Simulation summary

Crystal & System & Method & Remark & new silicon–chlorine bond length in the product, shorter of two [Å] & r(Si-Cl), longer new bond, product [Å] \\
\hline
Si(100)-(2×1), with one I on each dimer atom & etch step (*Si)2(*SiI)SiI + Cl2(g) → (*Si)2SiICl + *SiICl (Cl2 breaking the Si-Si dimer bond), 1.18 nm² cell & r²SCAN+rVV10 & includes the strain of a crowded layer & 2.08 & 2.13 \\